1. CH3CH(CH3)NH* → CH3CH(CH3)N* + H* on θ-CuAl2(101) (Al/Cu-terminated): rev-vdW-DF2 (remark: not checked against measurements) ΔE of reaction with adsorbates at infinite separation -0.01 eV
2. Si(100)-(2×1), with one Cl on each dimer atom, one impact of a neutral 25 eV H atom, incident along the normal, aimed at a point 0.1 Å from the highest Si atom, on a line that passes 0.75 Å from Cl 1.9 Å above the top and 0.10 Å from Si at the top, slab at 0 K, at the moment of the greatest force on the projectile: r2SCAN molecular dynamics (remark: one trajectory, not a mean) projectile force F_proj 67.4 eV/Å, r_NN(projectile–Si) 0.79 angstrom, projectile kinetic energy 9.84 eV
3. a single Mo adatom at a close-packed step of Ag(100): transition-state theory on RPBE with r2SCAN+rVV10's prefactor (remark: the same calculation in r2SCAN+rVV10 missed its lab check on barriers; the adatom is metastable, as it's lower once it enters or rearranges the surface; the prefactor is assumed, and may be tenfold off) k_ex,down per path (T = 25 °C) 2.1e+07 s⁻¹, k_ex,down per path (T = 100 °C) 2.2e+08 s⁻¹, k_ex,down per path (T = 250 °C) 3.3e+09 s⁻¹, k_ex,down per path (T = 400 °C) 1.5e+10 s⁻¹
4. m-hafnium oxide, C(O)-Y(Hf) pair, charge 0, spin 1/2, on the O site with 3 Hf at a mean 2.08 Å, about C1 symmetry, nucleus: O with 3 Hf at 2.06 to 2.09 Å, 2.76 Å from the atom with the most spin: HSE ¹⁷O A_iso -12.9 MHz, ¹⁷O anisotropic hfi parameter (A∥ − a)/2 -4.55 MHz, ¹⁷O quadrupole coupling constant -0.95 MHz, EFG asymmetry parameter η 0.77, atomic spin population (Voronoi partitioning) 0.029 electrons, atomic s spin population ρ_s (PAW sphere) 0.002 electrons
5. SiO2/Si0.75Ge0.25(001) strained to Si, Si atom (bonded to 3 Si at 2.32 to 2.37 Å and 1 Ge at 2.41 Å; 3.9 Å from the defect's centre; 6.3 Å into the Si0.75Ge0.25 from the interface) at a Ge vacancy (charge -2; 6.3 Å into the Si0.75Ge0.25 from the interface) in a stack: HSE06 ΔSCF (remark: atoms' shifts narrowly missed their lab check; one small model of the interface; the alloy is an ordered stand-in; the frozen core made Si's shifts 12% too large in test molecules) ΔE_B(Si 2p) with respect to the mean E_B inside the Si0.75Ge0.25 without the defect -0.86 eV
6. amorphous In-Ga oxide (In:Ga = 2:1), O atom (bonded to 3 In; 2.91 Å from the defect) at two interstitial H from a split H2 (charge 0; as one H on metal and a hydroxyl; the metals nearest to either H are In at 1.7 Å, Ga at 2.5 Å, In at 2.7 Å, In at 2.8 Å and In at 3.0 Å): HSE06 on r2SCAN geometries (remark: such values missed their lab check; a learned potential made the glass) ¹⁷O quadrupolar coupling constant C_Q 5.30 MHz
7. SiO2 on the polar planes of SiC (4H polytype), Si atom (bonded to 3 C at 1.87 to 1.98 Å; 1.9 Å from the defect's centre; 3.1 Å into the 4H-SiC from the interface at the Si face (0001) of 4H-SiC) at a C vacancy (charge 0; 1.3 Å into the 4H-SiC from the interface at the Si face (0001) of 4H-SiC) in a stack: HSE06 ΔSCF (remark: atoms' shifts narrowly missed their lab check; one small model of the interface; atoms move off their sites; the frozen core made Si's shifts 12% too large in test molecules) ΔBE (Si 2p, same atom, with defect minus without) -0.59 eV
8. regular Si–N bond near the nitrided SiO2/Si(001) interface, 0.0 Å into the amorphous SiO2 from interface 2, total charge 0, reaction: Si-N + H2 → Si-H + H-N: r²SCAN (remark: one path at one site in one model; not checked against measurements) relative energy of the initial state (zero: separated neutral site and H2 gas molecule) 0.53 eV, TS energy referenced to the separated reactants, neutral site and gas-phase H2 2.23 eV, E_FS relative to neutral site + H2(g) 1.12 eV